First-principles data

[r2SCAN] Cr2 K1 O6 Sb1 (Cmcm, #63): total magnetic moment per atom = 0.0 μB/atom
[r2SCAN] P1 Ru1 Ti1 (Pnma, #62): total magnetic moment per atom = 0.0 μB/atom
[r2SCAN] Br4 Ca1 Eu4 F6 (I4/mmm, #139) (remark: the magnetic order is undecided): total magnetic moment per atom = 1.9 μB/atom
[r2SCAN] Ge1 Y1 Zr1 (I4/mmm, #139): total magnetic moment per atom = 0.2 μB/atom
[r2SCAN+rVV10] Cd1 Li4 N4 W1 (I-42m, #121): total magnetic moment per atom = 0.0 μB/atom
[r2SCAN] B20 cobalt monogermanide (P213, #198) (remark: the magnetic order is undecided): total magnetic moment per atom = 0.0 μB/atom
[PBE] Al1 B6 Ti1 V1 (P-6m2, #187): total magnetic moment per atom = 0.0 μB/atom
[r2SCAN+D3] HfZrS6 (Pm): total magnetic moment per atom = 0.0 μB/atom